## GaPdO2 [#194]
r2SCAN meta-GGA results
formation energy: -1.4 eV/atom

## TlLiNa [#164]
r2SCAN meta-GGA results
formation energy: -0.2 eV/atom

## NiRaNaGe [#63]
r2SCAN meta-GGA results
formation energy: -0.3 eV/atom

## antiperovskite SnSr3O [#221]
r2SCAN meta-GGA results
formation energy: -1.7 eV/atom

## PdGe2Se2 [#148]
r²SCAN+rVV10 results
formation energy: -0.3 eV/atom

## Hf2S [#194]
r2SCAN meta-GGA results
formation energy: -1.2 eV/atom

## ScHO [#166]
r2SCAN meta-GGA results
formation energy: -2.4 eV/atom

## AlZn [#194]
r2SCAN meta-GGA results
formation energy: 0.0 eV/atom

## Zr2MnCs4Cl12 [#156]
r²SCAN+rVV10 results
formation energy: -2.2 eV/atom

## HgSc2C [#166]
GGA-PBEsol results
formation energy: -0.6 eV/atom

## HgHSO4 [#2]
HSE06+D3 results
formation energy: -1.1 eV/atom

## TmHg [Pm-3m]
r2SCAN meta-GGA results
formation energy: -0.6 eV/atom

## Mo3Ti2Si3 [#1]
r²SCAN+rVV10 results
formation energy: -0.6 eV/atom

## ZnO2H2 [#4]
rev-vdW-DF2 results
formation energy: -1.2 eV/atom
experimental value: ZnO2H2 (amorphous): formation enthalpy = -153.5 kcal/mol (291 K)

## TiRb2O3 [#11]
r2SCAN meta-GGA results
formation energy: -2.6 eV/atom

## LiNaCO3 [#189]
HSE06+D3 results
formation energy: -1.9 eV/atom

## InPdSr [#62]
r2SCAN meta-GGA results
formation energy: -0.7 eV/atom

## Li3Ir [Fm-3m]
r2SCAN meta-GGA results
formation energy: 0.1 eV/atom

## InAgCuHo [#129]
r2SCAN meta-GGA results
formation energy: -0.4 eV/atom

## AgO [#15]
r²SCAN+rVV10 results
formation energy: -0.2 eV/atom
experimental value: AgO (P21/c): formation enthalpy = -12.15 kJ/mol (298 K)

## Cs2TlRhF6 [Fm-3m]
r2SCAN meta-GGA results
formation energy: -2.4 eV/atom

## HfOBr2 [Immm]
r2SCAN meta-GGA results
formation energy: -2.3 eV/atom

## MgI3SCN [#31]
r²SCAN+rVV10 results
formation energy: -0.3 eV/atom

## SbS2F7 [P1]
r²SCAN+D4 results
formation energy: -1.8 eV/atom

## CuLa [#63]
r2SCAN meta-GGA results
formation energy: -0.1 eV/atom

## ZrBaN2 [#166]
r2SCAN meta-GGA results
formation energy: -1.3 eV/atom

## TiCu2Rb2Se4 [#72]
r²SCAN+rVV10 results
formation energy: -1.1 eV/atom

## CsRb(OCN)2 [Pma2]
r2SCAN meta-GGA results
formation energy: -1.1 eV/atom

## MgSi2B12 [#62]
r²SCAN+rVV10 results
formation energy: -0.1 eV/atom

## Li2KBO3 [#38]
r2SCAN meta-GGA results
formation energy: -2.2 eV/atom

## AlOs2Th [#166]
GGA-PBEsol results
formation energy: -0.3 eV/atom

## ordered CuGaTe1.5S0.5 [#7]
r²SCAN+rVV10 results
formation energy: -0.4 eV/atom